Computed values

| compound | space group | system | theory | remark | result |
|---|---|---|---|---|---|
| CuAgCo2 | I4/mmm, no. 139 | - | EAM (force field) | doubtful: it relaxed to a cell whose proportions differ from the given one's by over 8%; without LO-TO splitting | highest optical phonon frequency at Γ 252 1/cm |
| NbTa2Sc3C6 | - | (010) film, t_film ≈ 14 Å, surface ∥ parent {11-20}_hex, Zr replacing the outermost Sc | LDA | - | density of states within about 0.2 eV of the Fermi energy 0.302 states/eV per atom |
| Ta2ZrN | P4/nmm, no. 129 | O atom occupying a N lattice site (O_N), site fraction 1/8 | HSE06 | - | substitution energy E_sub -1.1 eV |
| thortveitite-type Sc2Si2O7 | - | Ru atom occupying a Sc lattice site (Ru_Sc), site fraction 1/8 | r²SCAN | doubtful | calculated largest eigenvalue gap in the neighborhood of the Fermi level 1.342 eV |
| MnTe2 | Pa-3, no. 205 | (001) facet, 12.6-Å-thick slab | BLYP | - | work function φ 4.1 eV |
| Sn3S4Se2 | - | neutral Sn vacancy (V_Sn) in a sheet, 36-atom simulation cell | PBEsol | doubtful | E_vac − E_CBM 5.1 eV |
| Cu2YMg2Ge2 | R-3m, no. 166 | - | PBEsol | without LO-TO splitting | highest optical phonon frequency at Γ 278 1/cm |
| Cu6V2S4Te3Se | Cm | - | PET-MAD-S 1.6 (machine-learned potential) | - | isotropic shear modulus μ (Hill approximation) 22.89 GPa; E_VRH 58.11 GPa; highest zone-center phonon frequency of the computed cell 428.8 1/cm; mixing enthalpy with respect to Cmm2 Cu3VS2Te2 and Cmm2 Cu3VS2Se2 -0.008 meV/atom; polycrystalline Poisson's ratio ν (Hill average) 0.269; longitudinal sound speed in the polycrystalline material 3.792 km s⁻¹ |